Q: What does r2SCAN+D3(BJ) give for the neutral point defect v_P (next to 4 Sc, 4 Ti and 1 Zr) in Ti₂ZrScP₂ (No. 107) (30-atom simulation cell, with respect to the elemental phases)?
A: The formation energy E_f is 5.34 eV.

Q: What does r2SCAN+SOC give for the neutral point defect Va_V (next to 8 V) in WV₃ (No. 225) (32-atom simulation cell, W-rich chemical potentials)?
A: The formation energy E_f is 3.09 eV.

Task: estimate the DFT (LDA) result for the neutral point defect v_Ni (site 3 of 3) in Ni₅Co₆Ir (No. 65) (36-atom simulation cell, with respect to the elemental phases) (remark: doubtful: it includes the strain energy of another functional's geometry).
Answer: formation energy E_f 2.53 eV

Q: What does DFT (PBEsol) give for the neutral point defect Ga_As (site 1 of 4) in AlGa₆As₇ (No. 5) (56-atom simulation cell, with respect to the elemental phases) (remark: doubtful)?
A: The formation energy E_f is 2.20 eV.

Task: estimate the rev-vdW-DF2 result for the neutral point defect v_S (site 1 of 3) in SnLi₂GeS₄ (No. 8) (32-atom simulation cell, with respect to the elemental phases) (remark: doubtful: it includes the strain energy of another functional's geometry).
Answer: formation energy E_f 1.99 eV

Q: What does r2SCAN+SOC give for the neutral point defect v_Sr (site 2 of 3) in MgSr₈Ba₂ (No. 123) (33-atom simulation cell, with respect to the elemental phases) (remark: doubtful: it includes the strain energy of another functional's geometry)?
A: The formation energy E_f is 1.05 eV.

Task: estimate the PET-OMAD-S (machine-learned potential) result for a neutral Ca vacancy (10-fold site) in Ca2Zn2As3 (P-1) (28-atom cell, from the pure elements).
Answer: formation energy E_f 3.78 eV

Task: estimate the optB86b-vdW result for a neutral Ga vacancy (site 3 of 4) in Ga6P2As3Sb (Pmm2) (24-atom cell, from the pure elements) (remark: doubtful: it includes the strain energy of another functional's geometry).
Answer: formation energy E_f 3.05 eV

Task: estimate the MACE-MPA-0 (machine-learned potential) result for the neutral point defect v_Ta (site 2 of 2) in ordered Ta₀.₇₅Nb₀.₂₅Co₃ (No. 187) (48-atom simulation cell, with respect to the elemental phases).
Answer: formation energy E_f 4.18 eV

Task: estimate the MS0 result for the neutral point defect Cu_Al in AlCuGe (No. 216) (24-atom simulation cell, with respect to the elemental phases) (remark: doubtful: it includes the strain energy of another functional's geometry).
Answer: formation energy E_f 0.55 eV

Q: What does DFT (r2SCAN) give for the neutral point defect v_Au in AlAuNb (No. 107) (27-atom simulation cell, with respect to the elemental phases)?
A: The formation energy E_f is 1.14 eV.

Task: estimate the r2SCAN+D3(BJ)-ATM result for the neutral point defect v_Te (next to 1 Mg and 3 Zn) in Zn₃MgS₂Te₂ (No. 6) (32-atom simulation cell, with respect to the elemental phases).
Answer: formation energy E_f 2.76 eV